At the DFT-HSE06 level, LaNiO6I [No. 149] shows an a of 5.197 Å, a unit-cell parameter c of 5.156 Å, a calculated density of 5.789 g/cc, a mean NN distance of 1.956 Å and a shortest interatomic distance of 1.872 Å.
According to SevenNet-0 (machine-learned potential), B substituting for Si (site 4 of 6) in Si6Ge5Sn [Pm] (1 in 24) has a ΔE_sub of 0.66 eV.
According to SOGGA, a neutral Cu-on-Zn antisite (site 1 of 3) in Y2Cu3Zn4Al [P-4m2] (40-atom cell, from the pure elements) (remark: doubtful: it includes the strain energy of another functional's geometry) has a defect formation energy of 0.46 eV.
At the r2SCAN-L level, Rh4NiIn5 [P4/mmm] shows a N(E) within ~0.2 eV of EF of 0.449 states/eV per atom.
According to DFT-r2SCAN, CsKAg2F6 [I422] (remark: doubtful: the cell and its end members may not have kept one structure) has an enthalpy of mixing ΔH_mix from the I4/mcm end members CsAgF3 and KAgF3 of 5.161 meV/atom.
According to r2SCAN+D3(BJ)-ATM, ζ′-Au5Sn has a N(E) within ~0.4 eV of EF of 0.259 states/eV per atom.
According to DFT-r2SCAN, Lu at the Cd position (Lu_{Cd}) in cadmium oxide (CdO) [No. 225] (6.25% Lu doping) has a N(E) within ~0.4 eV of EF of 0.038 states/eV per atom.
At the DFT-PBEsol level, MoAsP [No. 1] shows an E_f of -0.43 eV per atom.
According to DFT-r2SCAN, SrCa3Ag8Al8 [No. 107] has a cell volume per atom of 21.0 Å³/atom.
According to vdW-DF3-opt2, the (11-20) facet of CdGaSbSe [No. 160] (19.4 Å thick) has a theoretical band gap Eg of 0.52 eV.
According to MACE-MPA-0 (machine-learned potential), the (100) facet of copper germanium sulfide (Cu2GeS3) [No. 44] (3.7 Å thick) has a surface formation energy of 0.25 J m⁻².
According to DFT-r2SCAN, LaY5Sb6 [No. 12] has a N(E) within ~0.4 eV of EF of 0.112 states/eV per atom.
At the DFT-HSE06 level, the neutral N interstitial (N_{i}) in TaTi2C2Si [No. 164] (48 atoms per supercell, pure elements as reference) (remark: doubtful: it includes the strain energy of another functional's geometry) shows a defect formation energy of -0.95 eV.
According to r2SCAN+rVV10, Se substituting for Ni in Ba3NiO4 [R-3c] (1 in 4) has a ΔE_sub of 1.03 eV.
According to DFT-PBEsol, Sb at the Si position (Sb_{Si}) (site 3 of 6) in PtSi3P2 [No. 1] (site fraction 1/24) has a ΔE_sub of 1.73 eV.
At the DFT-r2SCAN level, Zr6Bi2SbO6 [No. 69] shows a N(E) within ~0.4 eV of EF of 0.287 states/eV per atom and an enthalpy of mixing ΔH_mix from the I4/mmm end members Zr2BiO2 and Zr2SbO2 of 0.971 meV/atom.
According to DFT-HSE06, the (100) facet of Au4Sn2Bi3 [No. 12] (11.8 Å thick) has a work function of 4.26 eV.
According to r2SCAN+SOC, As at the Si position (As_{Si}) (9-fold site) in Y3Pt2Si3 [No. 63] (site fraction 1/18) has a N(E) within ~0.4 eV of EF of 0.348 states/eV per atom.
According to r2SCAN+rVV10, CoRe2O8 [No. 147] has a N(E) within ~0.4 eV of EF of 0.214 states/eV per atom, a spin polarization around the Fermi energy of -100 % and a highest spin moment of any atom of 2.705 μ_B.
At the HSE06+D3(BJ) level, TaMo3SeS5Te2 [Cm] shows a N(E) within ~0.4 eV of EF of 0.221 states/eV per atom.
According to DFT-r2SCAN, NaCuHgGeS4 [No. 5] has a theoretical band gap Eg of 0.64 eV.
At the MACE-MPA-0 (machine-learned potential) level, the neutral Bi vacancy (V_{Bi}) in Sc8Bi3AsTe4 [No. 166] (32 atoms per supercell, pure elements as reference) shows a defect formation energy of 2.52 eV.
According to DD-RSH-CAM, the neutral Sc vacancy (V_{Sc}) (site 2 of 2) in ScAuOSe [No. 4] (supercell size: 32 atoms) has a theoretical E_gap (HOMO-LUMO) of 0.000 eV.
At the DFT-PBEsol level, the (11-20) facet of NiCu3 [No. 187] (7.5 Å thick) shows a mean NN distance of 2.409 Å, a z_max − z_min of the slab's atomic positions of 6.117 Å and a shortest interatomic distance of 2.320 Å.
According to r2SCAN+SOC, the neutral La vacancy (V_{La}) in LaIrIn4 [No. 51] (supercell size: 24 atoms) (remark: doubtful: the average over energy may be far from the value at the Fermi level itself, and can even change the other way) has a N(E) within ~0.4 eV of EF of 0.291 states/eV per atom.
According to r2SCAN+rVV10, Fe2Co [No. 187] has a N(E) within ~0.4 eV of EF of 1.545 states/eV per atom.
At the DFT-PBEsol level, Cu substituting for Cr (12-fold site) in Cr [Pm-3n] (1 in 32) shows a ΔE_sub of 0.67 eV.
At the DFT-PBEsol level, Y3ZnGa2 [No. 123] shows a lowest Γ-point phonon frequency excluding acoustic modes (imaginary reported as negative) of 84.74 cm-1.
According to HSE12s, BaSr2Te3 [No. 15] has a theoretical band gap Eg of 2.36 eV.
At the DFT-PBEsol level, Hg substituting for Au in Au2Ag7Sn3 [Amm2] (1 in 6) (remark: doubtful: the k-mesh, or the interpolation on it, may be too coarse) shows a b of 3.129 Å and a unit-cell parameter c of 15.46 Å.
At the DFT-HSE06 level, a neutral H interstitial in MgGa12 [Im-3] (26-atom cell, Mg-rich) (remark: doubtful: it includes the strain energy of another functional's geometry) shows a defect formation energy of 0.94 eV.
At the PET-OMat-S+D3(BJ) (machine-learned potential) level, Sb at the P position (Sb_{P}) (4-fold site) in Na3Ca3AlP4 [No. 186] (site fraction 1/16) shows a ΔE_sub of 0.59 eV.